When p-type carriers in CrY2N4 (P21/m, #11) is calculated with HSE06 + spin-orbit coupling, the maximum PF/τ at 300 K is 11 ×10¹⁰ W/(m K² s), the maximum PF/τ at 600 K is 22 ×10¹⁰ W/(m K² s) and the maximum PF/τ at 900 K is 28 ×10¹⁰ W/(m K² s).
When V3NbO10 (P-4m2, #115) is calculated with HSE06, the high-frequency dielectric constant is 4.78, the refractive index n is 2.19, the linear birefringence is 0.543, the sub-bandgap reflectance is 0.139 and the electronic contribution to the polarizability is 23.9 Å³ per formula unit.